Calculated properties

PET-OMat-S (machine-learned potential) predicts that NbCuCs2S4 [No. 70] has a formation energy from the elements of -1.12 eV/atom.